First-principles data

## Pt₅HgP (P4/mmm, #123), wavelength: 633, thickness: 10
PBEsol results
volume-normalized absorption cross-section of a small spherical particle in water, averaged over λ = 400–700 nm: 15.1 μm² per μm³
volume-normalized absorption cross-section of a small spherical particle in water, averaged over λ = 700–1350 nm: 4.2 μm² per μm³
avg. imaginary dielectric constant from band-to-band transitions (800–2500 nm): 48.4

## Zr₅Si₃N (P6₃/mcm, #193), wavelength: 920, thickness: 10
r²SCAN results
volume-normalized absorption cross-section of a small spherical particle in water, averaged over λ = 400–700 nm: 11.6 μm² per μm³
volume-normalized absorption cross-section of a small spherical particle in water, averaged over λ = 700–1350 nm: 5.5 μm² per μm³
avg. imaginary dielectric constant from band-to-band transitions (800–2500 nm): 26.0

## CaAuP (P6₃/mmc, #194), wavelength: 633, thickness: 10
PBEsol results
volume-normalized absorption cross-section of a small spherical particle in water, averaged over λ = 400–700 nm: 13.7 μm² per μm³
volume-normalized absorption cross-section of a small spherical particle in water, averaged over λ = 700–1350 nm: 2.84 μm² per μm³
avg. imaginary dielectric constant from band-to-band transitions (800–2500 nm): 10.8

## NbCo₂B (Pnma, #62)
r²SCAN results
volume-normalized absorption cross-section of a small spherical particle in water, averaged over λ = 400–700 nm: 9.9 μm² per μm³

## HfTeS (P3m1, #156)
r²SCAN+rVV10 results
volume-normalized absorption cross-section of a small spherical particle in water, averaged over λ = 400–700 nm: 19.0 μm² per μm³

## SrNi₂Ir₃ (P6/mmm, #191), wavelength: 633, thickness: 10
PBEsol results
volume-normalized absorption cross-section of a small spherical particle in water, averaged over λ = 400–700 nm: 10.0 μm² per μm³
volume-normalized absorption cross-section of a small spherical particle in water, averaged over λ = 700–1350 nm: 3.2 μm² per μm³
avg. imaginary dielectric constant from band-to-band transitions (800–2500 nm): 59.2

## WC-type hafnium monosulfide
r²SCAN results
volume-normalized absorption cross-section of a small spherical particle in water, averaged over λ = 400–700 nm: 11.4 μm² per μm³

## La₂YIr (Pnma, #62), wavelength: 633, thickness: 10
PBEsol results
volume-normalized absorption cross-section of a small spherical particle in water, averaged over λ = 400–700 nm: 17.6 μm² per μm³
volume-normalized absorption cross-section of a small spherical particle in water, averaged over λ = 700–1350 nm: 4.6 μm² per μm³
avg. imaginary dielectric constant from band-to-band transitions (800–2500 nm): 54.2

## TiRuO₄ (Cmmm, #65)
r²SCAN results
volume-normalized absorption cross-section of a small spherical particle in water, averaged over λ = 400–700 nm: 9.4 μm² per μm³

## Co₂TiGe (F4̄3m, #216)
r²SCAN results
volume-normalized absorption cross-section of a small spherical particle in water, averaged over λ = 400–700 nm: 13.0 μm² per μm³

## Y₂In (P6₃/mmc, #194), wavelength: 633, thickness: 10
r²SCAN results
volume-normalized absorption cross-section of a small spherical particle in water, averaged over λ = 400–700 nm: 18.8 μm² per μm³
volume-normalized absorption cross-section of a small spherical particle in water, averaged over λ = 700–1350 nm: 5.44 μm² per μm³
avg. imaginary dielectric constant from band-to-band transitions (800–2500 nm): 23.3

## CrTiVTe₄ (Cm, #8), wavelength: 633, thickness: 10
r²SCAN results
volume-normalized absorption cross-section of a small spherical particle in water, averaged over λ = 400–700 nm: 11.6 μm² per μm³
volume-normalized absorption cross-section of a small spherical particle in water, averaged over λ = 700–1350 nm: 5.8 μm² per μm³
avg. imaginary dielectric constant from band-to-band transitions (800–2500 nm): 13.9

## E-phase TiNiSi
r²SCAN results
volume-normalized absorption cross-section of a small spherical particle in water, averaged over λ = 400–700 nm: 14.3 μm² per μm³

## Ti₅NbC₃ (C2/m, #12), wavelength: 633, thickness: 10
r²SCAN results
volume-normalized absorption cross-section of a small spherical particle in water, averaged over λ = 400–700 nm: 18.3 μm² per μm³
volume-normalized absorption cross-section of a small spherical particle in water, averaged over λ = 700–1350 nm: 5.2 μm² per μm³
avg. imaginary dielectric constant from band-to-band transitions (800–2500 nm): 38.7

## Mg₂WN₃ (C2/c, #15)
r²SCAN results
volume-normalized absorption cross-section of a small spherical particle in water, averaged over λ = 400–700 nm: 9.6 μm² per μm³

## CsCl-type CoGa
r²SCAN results
volume-normalized absorption cross-section of a small spherical particle in water, averaged over λ = 400–700 nm: 18.7 μm² per μm³

## CuNi₃O₆ (R3, #146)
r²SCAN results
volume-normalized absorption cross-section of a small spherical particle in water, averaged over λ = 400–700 nm: 18.3 μm² per μm³

## Sc5SiSe4 (I4/m), wavelength: 633, thickness: 10
PBEsol results
volume-normalized absorption cross-section of a small spherical particle in water, averaged over λ = 400–700 nm: 17.4 μm² per μm³
volume-normalized absorption cross-section of a small spherical particle in water, averaged over λ = 700–1350 nm: 13.9 μm² per μm³
avg. imaginary dielectric constant from band-to-band transitions (800–2500 nm): 6.0

## Ir₅Sn₇ (P4̄n2, #118), wavelength: 633, thickness: 10
r²SCAN results
volume-normalized absorption cross-section of a small spherical particle in water, averaged over λ = 400–700 nm: 10.0 μm² per μm³
volume-normalized absorption cross-section of a small spherical particle in water, averaged over λ = 700–1350 nm: 5.5 μm² per μm³
avg. imaginary dielectric constant from band-to-band transitions (800–2500 nm): 15.7

## TiS (P-6m2)
r²SCAN results
volume-normalized absorption cross-section of a small spherical particle in water, averaged over λ = 400–700 nm: 14.6 μm² per μm³

## trinickel carbide (R3̄c, #167), wavelength: 633, thickness: 10
PBEsol results
volume-normalized absorption cross-section of a small spherical particle in water, averaged over λ = 400–700 nm: 15.5 μm² per μm³
volume-normalized absorption cross-section of a small spherical particle in water, averaged over λ = 700–1350 nm: 5.9 μm² per μm³
avg. imaginary dielectric constant from band-to-band transitions (800–2500 nm): 37.1

## Ba5Rh6O18 (Im-3)
r²SCAN results
volume-normalized absorption cross-section of a small spherical particle in water, averaged over λ = 400–700 nm: 7.8 μm² per μm³

## Nb2MnB2 (P4/mbm)
r²SCAN results
volume-normalized absorption cross-section of a small spherical particle in water, averaged over λ = 400–700 nm: 11.5 μm² per μm³

## Hf2CoCuGe2 (P21/m), wavelength: 633, thickness: 10
r²SCAN results
volume-normalized absorption cross-section of a small spherical particle in water, averaged over λ = 400–700 nm: 12.7 μm² per μm³
volume-normalized absorption cross-section of a small spherical particle in water, averaged over λ = 700–1350 nm: 4.5 μm² per μm³
avg. imaginary dielectric constant from band-to-band transitions (800–2500 nm): 32.2

## ordered SiTe₀.₅Se₀.₅ (Pm, #6)
r²SCAN+rVV10 results
volume-normalized absorption cross-section of a small spherical particle in water, averaged over λ = 400–700 nm: 10.3 μm² per μm³

## Sr5Sn3 (P63/mcm), wavelength: 633, thickness: 10
r²SCAN results
volume-normalized absorption cross-section of a small spherical particle in water, averaged over λ = 400–700 nm: 21.6 μm² per μm³
volume-normalized absorption cross-section of a small spherical particle in water, averaged over λ = 700–1350 nm: 6.1 μm² per μm³
avg. imaginary dielectric constant from band-to-band transitions (800–2500 nm): 13.6

## ZrRhCu (Cmcm), wavelength: 633, thickness: 10
PBEsol results
volume-normalized absorption cross-section of a small spherical particle in water, averaged over λ = 400–700 nm: 12.8 μm² per μm³
volume-normalized absorption cross-section of a small spherical particle in water, averaged over λ = 700–1350 nm: 5.2 μm² per μm³
avg. imaginary dielectric constant from band-to-band transitions (800–2500 nm): 37.8

## La₆Rh₃Pd (R3, #146), wavelength: 633, thickness: 10
r²SCAN results
volume-normalized absorption cross-section of a small spherical particle in water, averaged over λ = 400–700 nm: 15.2 μm² per μm³
volume-normalized absorption cross-section of a small spherical particle in water, averaged over λ = 700–1350 nm: 5.0 μm² per μm³
avg. imaginary dielectric constant from band-to-band transitions (800–2500 nm): 43.2